First-principles data

O-deficient site (V_O) with added H close to the a-La$_{2}$O$_{3}$/a-SiO$_{2}$ interface, 1.8 Å from interface 1 on the amorphous La$_{2}$O$_{3}$ side
functional: HSE
remark: one site in one model
net spin polarization N↑ − N↓ in charge state -1: 0.00 μB
shortest bond length of the H atom, to La, charge state -1: 2.448 Å
intrinsic atomic orbital (IAO) partial charge of H in charge state -1: -0.34 e
peak single-atom spin from Hirshfeld population analysis, on La, in the -1 charge state: 0.14 μB

hafnon (HfSiO$_{4}$), Ti at an interstitial site (Ti$_{\mathrm{i}}$)
functional: r²SCAN
remark: the spin is unsure; a lower state may be missing
unpaired electron number in the q = +4 state: 0.0
unpaired electron number in the q = +3 state: 1
unpaired electron number in the q = +2 state: 2
unpaired electron number in the q = -1 state: 1
unpaired electron number in the q = -2 state: 2
on-site magnetic moment of Ti in the +3 charge state, integrated over the PAW sphere: 0.75 μB

monoclinic HfO$_{2}$, Ca–F defect pair (Ca$_{\mathrm{Hf}}$–F$_{\mathrm{i}}$), total magnetic moment 1 μB for q = -2 and 0 μB for q = -3, metastable configuration at q = -2
functional: HISS
remark: one charge is never the lowest (negative U); such values missed their lab check
relaxation energy in charge state -2, from the equilibrium geometry of charge state -3: 1.65 eV
electron–phonon coupling strength (Huang–Rhys factor) in charge state -2, from the geometry of charge state -3: 47
effective vibrational quantum ħΩ at charge -2 along the generalized coordinate Q between charge states -2 and -3: 31 meV
relaxation energy in charge state -3, from the equilibrium geometry of charge state -2: 1.83 eV
electron–phonon coupling strength (Huang–Rhys factor) in charge state -3, from the geometry of charge state -2: 51
effective vibrational quantum ħΩ at charge -3 along the generalized coordinate Q between charge states -2 and -3: 33 meV

SiO$_{2}$ (amorphous, surface OH: 4.1 nm⁻²), band of the Si-O stretch of OH bonded to Si (mixed with the motion of the slab's own bonds; the lower in wavenumber of 2 such; one mode per cell) at the reacting site before the step O-H* + (O)2Hf(C5H5)(NMe2)* → (O)3Hf(C5H5)* + HNMe2 (earlier: HfCp(NMe2)3 binds at O-H and loses NMe2 as HNMe2, then the grafted group loses NMe2 as HNMe2 to another O-H), 1.5 nm² surface cell
functional: GGA-PBEsol
remark: not checked against measurements; one small patch, and a learned potential made the glass
surface-normal component of the infrared intensity per cell: 0.6 km/mol

CdTe (F-43m), S on Te's site at the Te core of the 30° Shockley partial, Burgers vector 1/6⟨112⟩, line along ⟨110⟩, glide plane (111), lowest core structure found, one defect per 18.5 Å of line
functional: r²SCAN
shortest interatomic distance to S at the core in charge state 0: 2.49 Å
Löwdin atomic charge of S at the dislocation core (defect charge state 0): -1.07 e
distance from the dislocation core center to the most stable site, q = 0: 2.2 Å
excess Voronoi volume, in the undecorated dislocation core, of the lowest-energy site for defect charge 0: 4.8 %

gaseous Ga2(C6H14NO)2(Me)4 (C6H14NO has SMILES CC(C)N([O-])C(C)C), from the crystal with space group P-1, 1 formula unit per primitive cell, hypothetical packing copied from the Al analogue
functional: rev-vdW-DF2
dipole moment magnitude: 0.63 D
lowest vibrational frequency in the harmonic approximation: 19 1/cm
⟨Ga–O⟩: 2.005 Å
⟨Ga–C⟩: 1.973 Å

complex of WH$_{3}$F$_{3}$ with AlH$_{2}$F formed when WH$_{2}$F$_{4}$ and AlH$_{3}$ exchange ligands in the gas phase, 2S+1 = 1
functional: ωB97M-V//ωB97X-D3(BJ)
remark: not checked against measurements
ΔH(298 K) relative to separated reactants: -277.7 kJ/mol

the aqueous cleavage of the Hf-N bond of HfF3-NHHf(OH)3 (a cluster model of the oxidised surface of a nitride of Hf) by H3PO4, 3 further explicit waters, etchant at 1 mol/L, a path on which the metal first binds the new group
functional: ωB97M-V/SMD//B3LYP-D4
remark: this method missed its lab check; the change with temperature is unreliable; the metal has fewer neighbors than in many solids, so may react far more easily than its film; the metal may hold too few waters; ωB97M-V's barriers on metals are below measured ones; forms with a further bridge, which can be much lower, were left out
Δ‡G at 80 °C (greatest increase from the reactants or any preceding local minimum): 67.5 kJ/mol
lg(k/s⁻¹) per bond from Eyring theory at 80 °C and c(etchant) = 1 mol/L: 2.9
Δ‡G at 160 °C (greatest increase from the reactants or any preceding local minimum): 67.6 kJ/mol
lg(k/s⁻¹) per bond from Eyring theory at 160 °C and c(etchant) = 1 mol/L: 4.8

amorphous In-Ga oxide (In:Ga = 1:2), Ga atom (bonded to 4 O; 3.28 Å from the defect) at interstitial H (charge -1; as a hydroxyl; nearest metals Ga at 2.4 Å, Ga at 2.5 Å, Ga at 2.8 Å, In at 2.9 Å and In at 3.2 Å)
functional: r²SCAN
remark: not checked against measurements; a learned potential made the glass; metals trap two of the electrons, and in HSE06 such forms are almost never as stable as charge +1; includes a lasting rearrangement of the glass; without the cell's charged background, about 0.2 eV higher per unit of positive charge; with the core hole its sign may differ
initial-state Ga 1s binding energy relative to the average for gallium in the defect-free film: 0.15 eV
initial-state gallium 1s core-electron binding energy minus that of the same atom without the defect: -0.26 eV

Sc-substituted Pbca HfO$_{2}$ (antipolar orthorhombic), Sc/(all cations) = 12.5%, compensating O vacancy site fraction = 3.12%, polar-phase (001) in-plane lattice, ε$_{∥}$ = -2%, this phase in its lowest-energy epitaxial orientation, single quasirandom Hf$_{28}$Sc$_{4}$O$_{62}$ supercell
functional: r2SCAN+rVV10
Sc effective coordination number: 6.3
average bond distance of Sc to its bonded neighbors: 2.137 Å
Hf effective coordination number: 6.6
average bond distance of Hf to its bonded neighbors: 2.119 Å
O effective coordination number: 3.4
average bond distance of O to its bonded neighbors: 2.121 Å

a-In–Ga–Zn–O with cation ratio In:Ga:Zn = 2:3:1, Ga atom (bonded to 6 O; to 5 O without the defect; 2.05 Å from the defect) at an O vacancy (charge +2; the missing O was bonded to 1 In, 2 Ga and 1 Zn; nearest metals In at 2.0 Å, Ga at 2.0 Å, Zn at 2.2 Å, Ga at 2.4 Å and Ga at 3.4 Å)
functional: r²SCAN
remark: such values missed their lab check; a learned potential made the glass; includes a lasting rearrangement of the glass
⁷¹Ga quadrupolar coupling constant C_Q: 10.6 MHz
asymmetry parameter η of the electric field gradient tensor: 0.47

Al(CH3CH(CH2)CH3)(acac) adsorbed on Al-terminated Ni2Al3(10-11), acac: acetylacetonate
functional: optB88-vdW//rev-vdW-DF2
remark: the same calculation in rev-vdW-DF2 missed its lab check
energy of formation from Al(s), CH$_{4}$(g), H$_{2}$O(g) and H$_{2}$(g): 3.04 eV